Simulation summary

Task: estimate the DFT (r2SCAN) result for antiperovskite Mn₃PdN (Pm3̄m).
Answer: DOS at the Fermi level 0.39 per eV per atom

Task: estimate the DFT (r2SCAN) result for BaCuAs₂ (Cmcm).
Answer: DOS at the Fermi level 0.28 per eV per atom

Q: What does DFT (r2SCAN) give for Zr₂Ta₂Ru (I4/mmm)?
A: The DOS at the Fermi level is 0.97 per eV per atom.

Task: estimate the DFT (r2SCAN) result for La₂RhPtSi₄ (Amm2).
Answer: DOS at the Fermi level 0.46 per eV per atom

Q: What does DFT (r2SCAN) give for CoRhPt₂ (P4mm)?
A: The DOS at the Fermi level is 0.84 per eV per atom.

Task: estimate the r²SCAN+rVV10 result for LaScAs (P4/nmm).
Answer: DOS at the Fermi level 0.45 per eV per atom

Task: estimate the DFT (r2SCAN) result for PdPt₉In₂ (P4/mmm).
Answer: DOS at the Fermi level 0.99 per eV per atom

Task: estimate the DFT (r2SCAN) result for PrCd₁₁ (Pm3̄m).
Answer: DOS at the Fermi level 0.28 per eV per atom

Q: What does DFT (r2SCAN) give for Ce₂UNpN₄ (P2/m)?
A: The DOS at the Fermi level is 0.79 per eV per atom.

Q: What does DFT (r2SCAN) give for Nb₁₄VRu (P4/mmm)?
A: The DOS at the Fermi level is 1.09 per eV per atom.

Q: What does DFT (r2SCAN) give for ZnGa₅Al₄ (C2/m)?
A: The DOS at the Fermi level is 0.36 per eV per atom.

Task: estimate the r²SCAN+rVV10 result for DySb (Fm3̄m).
Answer: DOS at the Fermi level 0.11 per eV per atom

Task: estimate the r²SCAN+rVV10 result for InNbTe₂ (P6̄m2).
Answer: DOS at the Fermi level 0.49 per eV per atom

Task: estimate the DFT (r2SCAN) result for Y₂ScAlN (P4/mmm).
Answer: DOS at the Fermi level 0.48 per eV per atom

Q: What does DFT (r2SCAN) give for BaMgGa₂Al₂ (P3̄m1)?
A: The DOS at the Fermi level is 0.49 per eV per atom.

Q: What does DFT (r2SCAN) give for Ti₂VPd₈ (C2/m)?
A: The DOS at the Fermi level is 0.57 per eV per atom.

Task: estimate the DFT (r2SCAN) result for Au8In3Ga2 (C2/m).
Answer: DOS at the Fermi level 0.30 per eV per atom

Q: What does DFT (r2SCAN) give for CaNi2Sn2 (C2/m)?
A: The DOS at the Fermi level is 0.56 per eV per atom.

Task: estimate the DFT (r2SCAN) result for MnFeGe (P-3m1).
Answer: DOS at the Fermi level 0.57 per eV per atom

Task: estimate the DFT (r2SCAN) result for La₂PdAg₂ (Amm2).
Answer: DOS at the Fermi level 0.60 per eV per atom

Task: estimate the DFT (r2SCAN) result for ZrCrCo₄ (F4̄3m).
Answer: DOS at the Fermi level 1.19 per eV per atom

Q: What does DFT (r2SCAN) give for ZrCo₂Zn₂₀ (Fd3̄m)?
A: The DOS at the Fermi level is 0.27 per eV per atom.

Task: estimate the DFT (r2SCAN) result for Pd₆Ag₂Ge (P6̄2m).
Answer: DOS at the Fermi level 0.33 per eV per atom

Task: estimate the DFT (r2SCAN) result for Pd₅Bi₂ (C2/m).
Answer: DOS at the Fermi level 0.40 per eV per atom